* ZnO (Pnma), (001) slab, 10.4 Å slab: HSE06 computed VBM–CBM gap 2.7 eV; vs lab value: bulk ZnO (P63mc): band gap = 3.44 eV
* NaScGe2O6 pyroxene, (001) slab, 5.3 Å slab: HSE06 computed VBM–CBM gap 3.9 eV
* ZrS2 (R-3m): HSE06+D3 computed VBM–CBM gap 1.8 eV; vs lab value: ZrS2 (P-3m1): band gap = 1.82 eV
* BaNi3 (R-3m), (11-20) surface, 8.1 Å film: HSE06 computed VBM–CBM gap 0.0 eV
* CuAg3P4Se4 (Pm): HSEsol computed VBM–CBM gap 0.0 eV
* MnFeS3 (P2_1/m), (100) slab, 11.1 Å slab: HSE06 computed VBM–CBM gap 0.0 eV
* Rb4STe (R-3m): r²SCAN computed VBM–CBM gap 2.2 eV
* CaCuAs (P-6m2), (11-20) slab, 8.1 Å slab: GGA-PBEsol computed VBM–CBM gap 0.0 eV
* Cr2GaC (R-3m), (11-20) surface, 5.7 Å film: PBEsol+DMFT computed VBM–CBM gap 0.0 eV; vs lab value: bulk Cr2GaC (Cr2AlC type, P63/mmc): band gap = 0 eV (a metal, no gap)
* IrB (P4/nmm), (100) slab, 4.3 Å slab: HSE06 computed VBM–CBM gap 0.0 eV
* ScZn2Ga2 (I4/mmm): LDA computed VBM–CBM gap 0.0 eV
* TiGa2Al3 (P-4m2): r2SCAN+D3(BJ)-ATM computed VBM–CBM gap 0.0 eV
* Sc4Pt3Ga (R-3m), (11-20) slab, 4.6 Å slab: HSE06 computed VBM–CBM gap 0.0 eV
* Y2Sc6AlGaN10 (C2): GW (G0W0 from r2SCAN) computed VBM–CBM gap 1.3 eV
* TlNi3O6 (C2/m), (100) slab, 9.4 Å slab: HSE06 (remark: doubtful) computed VBM–CBM gap 1.4 eV
* chalcopyrite AgGaS2, (110) slab, 12.0 Å slab: HSE06@PBE computed VBM–CBM gap 2.7 eV; vs lab value: bulk AgGaS2 (chalcopyrite, I-42d): band gap = 2.73 eV (300 K)
* TiBi2 (I4/mcm), (101) surface, 6.7 Å film: HSE06 computed VBM–CBM gap 0.0 eV
* Nb3MoRu2 (P4/mmm): GGA-PBEsol computed VBM–CBM gap 0.0 eV
* SrSO3 (P21/m): rVV10 computed VBM–CBM gap 4.5 eV
* Zr3FeAl3Si2 (P-62m): HISS computed VBM–CBM gap 0.0 eV
* Ti3MoSi4 (Cmc2_1), (110) slab, 11.7 Å slab: TASK computed VBM–CBM gap 0.0 eV
* CaC2-type BaO2, (100) slab, 3.8 Å slab: HSE06 computed VBM–CBM gap 3.7 eV
* RhCoP (P4/nmm), (100) slab, 8.8 Å slab: r²SCAN computed VBM–CBM gap 0.0 eV
* Y2LuSc3Pd6 (Immm): HSE06 computed VBM–CBM gap 0.0 eV